| Formula | Space group | Method | Remark | Result |
|---|---|---|---|---|
| CrV5 | No. 123 | PET-OMat-S (machine-learned potential) | doubtful: the cell is unstable against strain in DFT | elastic stiffness c44 0.47 GPa; Poisson's ratio from the Hill-averaged bulk and shear moduli 0.462 |
| LaBa | No. 187 | PET-OMat-S (machine-learned potential) | - | elastic stiffness c44 6.22 GPa; Poisson's ratio from the Hill-averaged bulk and shear moduli 0.326; longitudinal sound speed in the polycrystalline material 2.190 km s⁻¹; polycrystalline transverse sound velocity 1.112 km s⁻¹; θD from the mean sound velocity 102.7 K |
| Cd2GeSiN4 | No. 82 | PET-OMat-S (machine-learned potential) | - | elastic stiffness c44 111.2 GPa; Poisson's ratio from the Hill-averaged bulk and shear moduli 0.286; longitudinal sound speed in the polycrystalline material 6.444 km s⁻¹; polycrystalline transverse sound velocity 3.528 km s⁻¹; θD from the mean sound velocity 500.7 K |
| Ga3CdSc2 | No. 156 | PET-OMat-S (machine-learned potential) | - | elastic stiffness c44 56.34 GPa; Poisson's ratio from the Hill-averaged bulk and shear moduli 0.251; longitudinal sound speed in the polycrystalline material 4.747 km s⁻¹; polycrystalline transverse sound velocity 2.736 km s⁻¹; θD from the mean sound velocity 337.6 K |
| AuBaSi3 | No. 107 | MACE-MPA-0 (machine-learned potential) | - | elastic stiffness c44 47.50 GPa; Poisson's ratio from the Hill-averaged bulk and shear moduli 0.285; longitudinal sound speed in the polycrystalline material 4.282 km s⁻¹; polycrystalline transverse sound velocity 2.346 km s⁻¹; θD from the mean sound velocity 282.0 K |
| Hf2InGa | P4/mmm | PET-OMat-S (machine-learned potential) | - | elastic stiffness c44 70.99 GPa; Poisson's ratio from the Hill-averaged bulk and shear moduli 0.289; longitudinal sound speed in the polycrystalline material 3.879 km s⁻¹; polycrystalline transverse sound velocity 2.113 km s⁻¹; θD from the mean sound velocity 258.4 K |
| PdCo4Sc5 | No. 123 | PET-OMat-S (machine-learned potential) | - | elastic stiffness c44 51.11 GPa; Poisson's ratio from the Hill-averaged bulk and shear moduli 0.321; longitudinal sound speed in the polycrystalline material 5.361 km s⁻¹; polycrystalline transverse sound velocity 2.752 km s⁻¹; θD from the mean sound velocity 365.5 K |
| Ba3AlO5 | I4/mcm | MACE-MPA-0 (machine-learned potential) | - | elastic stiffness c44 8.90 GPa; Poisson's ratio from the Hill-averaged bulk and shear moduli 0.385; longitudinal sound speed in the polycrystalline material 4.077 km s⁻¹; polycrystalline transverse sound velocity 1.763 km s⁻¹; θD from the mean sound velocity 227.6 K |
| Ir2RhTa | No. 123 | PET-OMAD-S (machine-learned potential) | - | elastic stiffness c44 224.9 GPa; Poisson's ratio from the Hill-averaged bulk and shear moduli 0.241; longitudinal sound speed in the polycrystalline material 5.339 km s⁻¹; polycrystalline transverse sound velocity 3.120 km s⁻¹; θD from the mean sound velocity 422.6 K |
| Al2LaC2 | No. 164 | PET-MAD-S 1.6 (machine-learned potential) | - | elastic stiffness c44 124.5 GPa; Poisson's ratio from the Hill-averaged bulk and shear moduli 0.167; longitudinal sound speed in the polycrystalline material 7.288 km s⁻¹; polycrystalline transverse sound velocity 4.609 km s⁻¹; θD from the mean sound velocity 622.7 K |
| Zn4S3Te | No. 121 | Stillinger-Weber (force field) | - | elastic stiffness c44 41.56 GPa; highest Γ-point phonon frequency of the simulation cell 446.2 cm⁻¹; Poisson's ratio from the Hill-averaged bulk and shear moduli 0.320; longitudinal sound speed in the polycrystalline material 5.359 km s⁻¹; polycrystalline transverse sound velocity 2.757 km s⁻¹; θD from the mean sound velocity 327.6 K |
| Zn2AuZr3 | No. 123 | MACE-MPA-0 (machine-learned potential) | - | elastic stiffness c44 65.76 GPa; Poisson's ratio from the Hill-averaged bulk and shear moduli 0.372; longitudinal sound speed in the polycrystalline material 4.048 km s⁻¹; polycrystalline transverse sound velocity 1.828 km s⁻¹; θD from the mean sound velocity 229.3 K |
| Ga2AgLiTe4 | No. 121 | PET-OMAD-S+D3(BJ) (machine-learned potential) | - | elastic stiffness c44 15.43 GPa; Poisson's ratio from the Hill-averaged bulk and shear moduli 0.349; longitudinal sound speed in the polycrystalline material 3.269 km s⁻¹; polycrystalline transverse sound velocity 1.576 km s⁻¹; θD from the mean sound velocity 173.5 K |
| CuNi4AlP | P4/mmm | SevenNet-0 (machine-learned potential) | - | elastic stiffness c44 50.67 GPa; Poisson's ratio from the Hill-averaged bulk and shear moduli 0.377; longitudinal sound speed in the polycrystalline material 5.679 km s⁻¹; polycrystalline transverse sound velocity 2.525 km s⁻¹; θD from the mean sound velocity 374.2 K |
| Al2LaScSi2 | No. 164 | PET-OMAD-S (machine-learned potential) | - | elastic stiffness c44 58.03 GPa; Poisson's ratio from the Hill-averaged bulk and shear moduli 0.276; longitudinal sound speed in the polycrystalline material 5.767 km s⁻¹; polycrystalline transverse sound velocity 3.207 km s⁻¹; θD from the mean sound velocity 393.1 K |
| Ni2ScP2 | No. 164 | PBEsol | - | elastic stiffness c44 67.41 GPa; Poisson's ratio from the Hill-averaged bulk and shear moduli 0.320; longitudinal sound speed in the polycrystalline material 6.471 km s⁻¹; polycrystalline transverse sound velocity 3.329 km s⁻¹; θD from the mean sound velocity 460.1 K |
| MgBaSb | No. 139 | PET-OMat-S (machine-learned potential) | - | elastic stiffness c44 9.44 GPa; Poisson's ratio from the Hill-averaged bulk and shear moduli 0.275; longitudinal sound speed in the polycrystalline material 3.322 km s⁻¹; polycrystalline transverse sound velocity 1.852 km s⁻¹; θD from the mean sound velocity 190.2 K |
| MgAl2GeN4 | I-42m | PET-OMAD-S (machine-learned potential) | - | elastic stiffness c44 144.2 GPa; Poisson's ratio from the Hill-averaged bulk and shear moduli 0.272; longitudinal sound speed in the polycrystalline material 8.824 km s⁻¹; polycrystalline transverse sound velocity 4.939 km s⁻¹; θD from the mean sound velocity 733.6 K |
| InCu2N | No. 166 | SevenNet-l3i5 (machine-learned potential) | - | elastic stiffness c44 17.75 GPa; Poisson's ratio from the Hill-averaged bulk and shear moduli 0.432; longitudinal sound speed in the polycrystalline material 3.886 km s⁻¹; polycrystalline transverse sound velocity 1.348 km s⁻¹; θD from the mean sound velocity 190.8 K |
| AuPt2Ca3 | No. 123 | MACE-MPA-0 (machine-learned potential) | - | elastic stiffness c44 31.52 GPa; Poisson's ratio from the Hill-averaged bulk and shear moduli 0.320; longitudinal sound speed in the polycrystalline material 3.283 km s⁻¹; polycrystalline transverse sound velocity 1.688 km s⁻¹; θD from the mean sound velocity 200.5 K |
| NiRuMo2 | No. 139 | PET-OMat-S (machine-learned potential) | - | elastic stiffness c44 155.6 GPa; Poisson's ratio from the Hill-averaged bulk and shear moduli 0.305; longitudinal sound speed in the polycrystalline material 6.232 km s⁻¹; polycrystalline transverse sound velocity 3.300 km s⁻¹; θD from the mean sound velocity 456.1 K |
| ZnBeMg2S4 | No. 160 | PET-OMat-S (machine-learned potential) | - | elastic stiffness c44 19.01 GPa; Poisson's ratio from the Hill-averaged bulk and shear moduli 0.327; longitudinal sound speed in the polycrystalline material 6.116 km s⁻¹; polycrystalline transverse sound velocity 3.099 km s⁻¹; θD from the mean sound velocity 380.1 K |
| WMoRu2 | I4/mmm | PET-OMAD-S (machine-learned potential) | - | elastic stiffness c44 133.1 GPa; Poisson's ratio from the Hill-averaged bulk and shear moduli 0.344; longitudinal sound speed in the polycrystalline material 5.648 km s⁻¹; polycrystalline transverse sound velocity 2.757 km s⁻¹; θD from the mean sound velocity 378.7 K |
| AlCu6Mo | No. 123 | PET-OMat-S (machine-learned potential) | - | elastic stiffness c44 86.72 GPa; Poisson's ratio from the Hill-averaged bulk and shear moduli 0.393; longitudinal sound speed in the polycrystalline material 4.799 km s⁻¹; polycrystalline transverse sound velocity 2.013 km s⁻¹; θD from the mean sound velocity 289.7 K |
| RhIr3Sr2 | No. 166 | PET-OMat-S (machine-learned potential) | - | elastic stiffness c44 49.51 GPa; Poisson's ratio from the Hill-averaged bulk and shear moduli 0.354; longitudinal sound speed in the polycrystalline material 3.959 km s⁻¹; polycrystalline transverse sound velocity 1.883 km s⁻¹; θD from the mean sound velocity 234.6 K |
| IrNiCu2 | P4mm | PET-OMat-S (machine-learned potential) | - | elastic stiffness c44 109.7 GPa; Poisson's ratio from the Hill-averaged bulk and shear moduli 0.314; longitudinal sound speed in the polycrystalline material 4.806 km s⁻¹; polycrystalline transverse sound velocity 2.504 km s⁻¹; θD from the mean sound velocity 360.9 K |
| Zn4CdMg3S8 | No. 156 | PET-OMAD-S (machine-learned potential) | - | elastic stiffness c44 18.35 GPa; Poisson's ratio from the Hill-averaged bulk and shear moduli 0.343; longitudinal sound speed in the polycrystalline material 5.254 km s⁻¹; polycrystalline transverse sound velocity 2.571 km s⁻¹; θD from the mean sound velocity 311.2 K |
| GaAg5Ca | No. 119 | PET-OMAD-S (machine-learned potential) | - | elastic stiffness c44 18.37 GPa; Poisson's ratio from the Hill-averaged bulk and shear moduli 0.365; longitudinal sound speed in the polycrystalline material 3.686 km s⁻¹; polycrystalline transverse sound velocity 1.699 km s⁻¹; θD from the mean sound velocity 215.7 K |
| Au2CdSiTe4 | I-42m | PBEsol | - | elastic stiffness c44 23.56 GPa; highest Γ-point phonon frequency of the simulation cell 326.8 cm⁻¹; Poisson's ratio from the Hill-averaged bulk and shear moduli 0.364; longitudinal sound speed in the polycrystalline material 3.258 km s⁻¹; polycrystalline transverse sound velocity 1.504 km s⁻¹; θD from the mean sound velocity 162.1 K |
| FeNi5 | P-62m | MACE-MPA-0 (machine-learned potential) | - | elastic stiffness c44 71.43 GPa; Poisson's ratio from the Hill-averaged bulk and shear moduli 0.309; longitudinal sound speed in the polycrystalline material 6.002 km s⁻¹; polycrystalline transverse sound velocity 3.152 km s⁻¹; θD from the mean sound velocity 471.2 K |
| InPtTi2 | No. 123 | SevenNet-l3i5 (machine-learned potential) | - | elastic stiffness c44 54.75 GPa; Poisson's ratio from the Hill-averaged bulk and shear moduli 0.400; longitudinal sound speed in the polycrystalline material 4.264 km s⁻¹; polycrystalline transverse sound velocity 1.742 km s⁻¹; θD from the mean sound velocity 226.2 K |
| Mg4CsP3 | No. 123 | PET-OMat-S (machine-learned potential) | - | elastic stiffness c44 8.48 GPa; Poisson's ratio from the Hill-averaged bulk and shear moduli 0.242; longitudinal sound speed in the polycrystalline material 4.569 km s⁻¹; polycrystalline transverse sound velocity 2.665 km s⁻¹; θD from the mean sound velocity 298.4 K |